DFT results

At the r2SCAN+rVV10 level, RbLa₄InTe₄ [P-3m1, #164] shows a formation energy of -1.56 eV per atom.